Simulation summary

Within MS-PBEl, Al3PBi2 in P4/mmm is found to have a calculated band gap of 0.00 eV.
Within PBEsol, La3NOS2 in C2/m is found to have a calculated band gap of 1.82 eV.
BeTe in P-3m1 was studied in HSE06+D3, where its calculated band gap equals 2.56 eV. As measured, BeTe (zinc blende, F-43m) has a band gap of 2.8 eV (300 K, indirect, optical reflection).
Within TM, A15 V3Sn is found to have a calculated band gap of 0.00 eV. Measurements on it find a band gap of 0 eV (A15, a metal, no gap).
NiPtCu3 in Imm2 was studied in r2SCAN, where its calculated band gap equals 0.00 eV.
Within HSE06, WTe3 in Cmcm (+5.4% shear strain between [001] and [100]) is found to have a calculated band gap of 0.00 eV.
BaPbTa2O6 in P4/mmm (-2% biaxial strain in the (001) plane) was studied in r2SCAN, where its calculated band gap equals 0.00 eV.
Within OFR2, Ag2Sn5 in C2/m is found to have a calculated band gap of 0.00 eV.
PbHg3S2Se2 in Pmm2 (Amm2 order) was studied in LDA, where its calculated band gap equals 0.63 eV.
Within r2SCAN, MgZr2Pt9 in P4/mmm (+2% biaxial strain in the (110) plane, other dimensions held) is found to have a calculated band gap of 0.00 eV.
Within r2SCAN+D3(BJ), As4Se3 in R-3m is found to have a calculated band gap of 0.00 eV.
Within HSE06, ordered MgSnP0.5As1.5 in Pm is found to have a calculated band gap of 0.35 eV.